When PuTlO$_{3}$ in Fd$\bar{3}$m, cubic is calculated with r2SCAN+U, the energy above hull (E$_{hull}$) is 162 meV/atom and the density is 9.19 g/cc.

We ran r2SCAN shifted to the HSE06 gap+SOC on ZrTh$_{3}$Sr$_{4}$N$_{8}$ in R$\bar{3}$m, rhombohedral and found that its n(E ⊥ c) at 589 nm is 2.88 and its n$_{c}$(589 nm) is 2.85.

When ZnPt$_{3}$Mg$_{4}$ in I4/mmm, tetragonal is calculated with r2SCAN, the unscreened intraband plasma energy is 6.28 eV, the lowest of the three principal unscreened plasma energies is 5.97 eV, the lowest plasmon energy ħω_pl is 12.82 eV, the negative of the ratio of the real to the imaginary part of the permittivity at 633 nm is 1.1, the solar absorptance α$_{s}$ (opaque) is 24 % and the daylight transmittance of a 10 nm film is 29 %.

We ran r2SCAN on AlPrH$_{6}$ in R$\bar{3}$m, rhombohedral and found that its Al-site V$_{zz}$ is -1.78 ×10²¹ V/m², its η of the EFG at Al is 0.00, its size of the Al NMR quadrupolar coupling C$_{Q}$ is 6.30 MHz, its highest nuclear quadrupole resonance frequency of aluminum is 1.89 MHz, its H-site V$_{zz}$ is 0.70 ×10²¹ V/m² and its η of the EFG at H is 0.67.

When Zn$_{3}$Mn in P6$_{3}$/mmc, hexagonal is calculated with r2SCAN, the mean Bader effective charge Q$_{B}$ of Mn is 0.47 e and the mean Bader effective charge Q$_{B}$ of Zn is -0.16 e.

We ran r2SCAN on Cu$_{3}$La$_{3}$Si in C2/m, monoclinic and found that its silicon 3p occupation number per atom is 3.2 and its centre of gravity of the occupied Si 3p states with respect to the Fermi energy is -2.30 eV.

We ran r2SCAN on Ti$_{16}$CuS$_{32}$ in R3m, rhombohedral and found that its copper 3d occupation number per atom is 9.6, its centre of gravity of the occupied Cu 3d states with respect to the Fermi energy is -2.41 eV, its titanium 3d occupation number per atom is 2.6, its sulfur 3p occupation number per atom is 4.6 and its centre of gravity of the occupied S 3p states with respect to the Fermi energy is -3.29 eV.

When Mn$_{2}$CoO$_{6}$ in P$\bar{3}$1m, trigonal is calculated with HSE06, the calculated direct band gap is 2.85 eV.

We ran r2SCAN on Zr3Mo4 in I4/mmm and found that its mean Bader effective charge Q$_{B}$ of Zr is 0.80 e and its mean Bader effective charge Q$_{B}$ of Mo is -0.59 e.

We ran r2SCAN on La4Rh2Au5 in P2/m and found that its maximum ρλ over the transport axes is 37.6 ×10⁻¹⁶ Ω m².

We ran r2SCAN+U on MgV$_{2}$O$_{5}$B in Pbam, orthorhombic and found that its Mg-site V$_{zz}$ is -1.89 ×10²¹ V/m², its η of the EFG at Mg is 0.12, its size of the Mg NMR quadrupolar coupling C$_{Q}$ is 9.12 MHz, its highest nuclear quadrupole resonance frequency of magnesium is 2.73 MHz, its B-site V$_{zz}$ is 2.72 ×10²¹ V/m² and its η of the EFG at B is 0.05.

When RhPd$_{5}$Te$_{12}$ in C2/m, monoclinic is calculated with r2SCAN+rVV10, the ΔE$_{f}$ is -0.34 eV/atom.

We ran r2SCAN on PdNi$_{3}$TiZrHfAs$_{4}$ in Pm, monoclinic and found that its minimum nickel–arsenic bond distance d$_{min}$ is 2.33 Å, its minimum palladium–arsenic bond distance d$_{min}$ is 2.51 Å, its minimum titanium–arsenic bond distance d$_{min}$ is 2.54 Å, its minimum hafnium–arsenic bond distance d$_{min}$ is 2.72 Å and its minimum zirconium–arsenic bond distance d$_{min}$ is 2.77 Å.

When Ba2CaAg3Sb4 in P-4m2 is calculated with r2SCAN+rVV10, the mean imaginary dielectric constant ε₂ due to interband transitions at wavelengths of 800 to 2500 nm is 3.2.

We ran r2SCAN on PbNa$_{2}$O$_{3}$ in C2/m, monoclinic and found that its electron m* (∥ a) is 0.33 mₑ, its b-axis electron effective mass is 0.33 mₑ and its effective electron mass along c* is 0.38 mₑ.

When Al$_{3}$RbCs$_{2}$F$_{12}$ in R$\bar{3}$m, rhombohedral is calculated with r2SCAN shifted to the HSE06 gap, the direct-transition absorption onset at α = 1 × 10⁴ cm⁻¹ is 9.39 eV, the calculated E$_{onset}$ − E$_{g}$ is 0.10 eV, the direct-transition absorption onset at α = 10 × 10⁴ cm⁻¹ is 10.60 eV, the linear absorption coefficient (direct transitions, 589 nm) is 0.00 per μm and the photovoltaic efficiency limit of a 0.5 μm film from direct optical transitions is 0.0 %.

When GeF3 in R-3 is calculated with r2SCAN, the mean Bader effective charge Q$_{B}$ of Ge is 2.23 e and the mean Bader effective charge Q$_{B}$ of F is -0.74 e.

When C$_{4}$H$_{10}$O$_{6}$Zn in C2/c, monoclinic is calculated with r2SCAN+rVV10, the elastic constant C$_{11}$ is 14.0 GPa, the elastic constant C$_{12}$ is 12.8 GPa, the elastic constant C$_{13}$ is 9.4 GPa, the elastic constant C$_{22}$ is 43.7 GPa, the elastic constant C$_{23}$ is 30.1 GPa and the elastic constant C$_{33}$ is 56.2 GPa.

We ran r2SCAN on RhTa$_{2}$Ti$_{8}$ in C2/m, monoclinic and found that its plasma frequency ω$_{p}$ is 2.44 eV, its rms Fermi velocity ⟨v_F²⟩^(1/2) is 1.98 ×10⁵ m/s, its resistivity–mean free path product (ρλ) is 18.4 ×10⁻¹⁶ Ω m², its minimum plasma energy ħω_p is 2.28 eV, its maximum plasma frequency is 2.67 eV and its ρ$_{0λ}$ along the best axis is 16.3 ×10⁻¹⁶ Ω m².

When PaO$_{2}$Br in Cmcm, orthorhombic is calculated with r2SCAN+rVV10, the in-plane conduction-band effective mass is 11 mₑ, the density of states effective mass for electrons is 16 mₑ, the effective density of states for electrons at T = 300 K is 1.6e+21 per cm³, the gap to the next-higher conduction band is 0.00 eV, the hole mass is 1.3 mₑ and the hole effective mass parallel to the layers is 1.7 mₑ.

When ordered MgGa$_{0.5}$Al$_{0.5}$ in C2/m, monoclinic is calculated with r2SCAN, the λ at the reflectance dip is 700 nm and the reflectance at the dip minimum is 73 %.

When W$_{2}$Ti in P$\bar{3}$m1, trigonal is calculated with r2SCAN, the atomic volume is 15.9 Å3/atom.

When CoS in P4/nmm, tetragonal is calculated with r2SCAN+SOC, the MAE density is -0.59 MJ/m³ and the magnetic anisotropy energy (MAE) is -0.12 meV per magnetic atom.

We ran r2SCAN shifted to the HSE06 gap on TiNiIrAl in F-43m and found that its linear absorption coefficient (direct transitions, 589 nm) is 78 per μm and its photovoltaic efficiency limit of a 0.5 μm film from direct optical transitions is 28.5 %.